First-principles data

[RPA@r2SCAN] orthorhombic BaSSeTe [Pmm2]: enthalpy of mixing ΔH_mix from the P4mm end members BaTeSe2 and BaTeS2 = 14.36 meV per atom